Calculated properties

With HSE06, we obtain for pyrochlore Lu₂Ti₂O₇ a calculated VBM–CBM gap of 4.32 eV.
Calculations on HfSbTe (space group Immm) with r²SCAN+rVV10 yield a plasma frequency ωp of 1.58 eV, an RMS Fermi velocity of 4.18 ×10⁵ m/s, a product of resistivity and mean free path of 92.4 ×10⁻¹⁶ Ω m², a lowest Drude plasma frequency of 0.93 eV, a largest principal plasma frequency of 2.04 eV and an electrical resistivity times electron mean free path (ρ·λ) for transport along the best axis of 64.6 ×10⁻¹⁶ Ω m².
With r²SCAN+U+rVV10, we obtain for KNaFeBr4 (space group P21) an E_above_hull of 56 meV per atom and a mass density of 3.44 g/cm3.
With r2SCAN, we obtain for La2Pd2Si (space group Immm) a bare intraband plasma frequency ħω_p of 2.70 eV, a smallest principal Drude plasma energy ħω_p of 2.35 eV, a first (lowest) plasmon energy of 12.29 eV, a percentage of solar radiation absorbed by an opaque slab of 48 %, a light transmittance τv of a 10 nm layer of 24 % and a spectral width of the indefinite-permittivity range of 0.00 eV.
With r2SCAN, we obtain for Ru₃Pt (space group P-6m2, hexagonal) a mean net atomic charge of Ru from Bader analysis of 0.09 e and a mean net atomic charge of Pt from Bader analysis of -0.28 e.
With r2SCAN, we obtain for Sc₂AgZn₃ (space group Fmmm, orthorhombic) a B0 of 87 GPa.
Calculations on Ba6GeO2 (space group C2/m) with r²SCAN+rVV10 yield a plasma frequency ωp of 1.03 eV, an RMS Fermi velocity of 2.72 ×10⁵ m/s, a product of resistivity and mean free path of 132 ×10⁻¹⁶ Ω m², a lowest Drude plasma frequency of 0.72 eV, a largest principal plasma frequency of 1.18 eV and an electrical resistivity times electron mean free path (ρ·λ) for transport along the best axis of 103 ×10⁻¹⁶ Ω m².
Calculations on LiIn(CO₃)₂ (space group R-3, rhombohedral) with r²SCAN shifted to the HSE06 gap yield a threshold energy for direct absorption of 1 per micrometer of 6.24 eV, a calculated offset of the absorption onset above the band gap of 0.83 eV, a threshold energy for direct absorption of 10 per micrometer of 6.53 eV, an optical absorption coefficient for vertical transitions at a wavelength of 589 nm of 0.00 per μm and an ideal solar conversion efficiency of a 0.5 micron thick PV cell without phonon-assisted absorption of 0.0 %.
Calculations on TaNi15Ge4 (space group P4/mmm) with r2SCAN yield a per-atom electron population of the occupied Ta(5d) states of 4.1, a band center ε_5d − EF of occupied Ta states of -3.97 eV, a per-atom electron population of the occupied Ni(3d) states of 8.9, a band center ε_3d − EF of occupied Ni states of -2.22 eV, a per-atom electron population of the occupied Ge(4s) states of 1.5 and a band center ε_4s − EF of occupied Ge states of -9.98 eV.
With r²SCAN+rVV10, we obtain for BaPdSnBi (space group Cmcm) an abs(CQ) for Pd of 25.5 MHz, a maximum palladium nuclear quadrupole resonance (NQR) frequency of 7.03 MHz, a main component Vzz of the EFG tensor at Sn of -12.3 ×10²¹ V/m², a ηQ(Sn) of 0.34, a main component Vzz of the EFG tensor at Bi of -72.8 ×10²¹ V/m² and a ηQ(Bi) of 0.25.
Calculations on SrAg₂ZnAl (space group Imm2, orthorhombic) with r2SCAN yield a spectral width of the indefinite-permittivity range of 0.00 eV and an average interband ε₂ between 800 and 2500 nm of 32.
Calculations on CuIn2Se2S2 (space group C2) with r²SCAN+rVV10 yield a Cu 3d partial density of states at the Fermi level per eV per Cu atom of 1.28, an In 5s partial density of states at the Fermi level per eV per In atom of 0.012, an In 5p partial density of states at the Fermi level per eV per In atom of 0.055, a Se 4p partial density of states at the Fermi level per eV per Se atom of 1.01 and a S 3p partial density of states at the Fermi level per eV per S atom of 0.59.
With r2SCAN, we obtain for Zr₃TiC₂Sb₂ (space group P3m1, trigonal) a plasma frequency ωp of 4.63 eV, an RMS Fermi velocity of 5.13 ×10⁵ m/s, a product of resistivity and mean free path of 12.4 ×10⁻¹⁶ Ω m², a lowest Drude plasma frequency of 3.54 eV, a largest principal plasma frequency of 5.08 eV and an electrical resistivity times electron mean free path (ρ·λ) for transport along the best axis of 10.2 ×10⁻¹⁶ Ω m².
With r2SCAN, we obtain for Sr₂Pt₂Al (space group Fdd2, orthorhombic) an absorption cross section per particle volume (C_abs/V) for a small sphere immersed in water, 400 to 700 nm of 28 μm²/μm³ and an absorption cross section per particle volume (C_abs/V) for a small sphere immersed in water, 700 to 1350 nm of 5.5 μm²/μm³.
With r²SCAN+U, we obtain for KMnPuBr₆ (space group P-31c, trigonal) a per-atom electron population of the occupied K(3p) states of 6.0, a mean energy of the filled potassium 3p states measured from the valence band edge of -12.74 eV, a per-atom electron population of the occupied Mn(3d) states of 5.2, a mean energy of the filled manganese 3d states measured from the valence band edge of -3.47 eV, a per-atom electron population of the occupied Pu(6d) states of 1.8 and a per-atom electron population of the occupied Pu(5f) states of 5.2.
Calculations on BaMn(SeO4)2 (space group R-3) with r²SCAN+U yield an electron mass m* in the basal (ab) plane of 0.50 m₀ and an electron effective mass along the c axis of 0.60 m₀.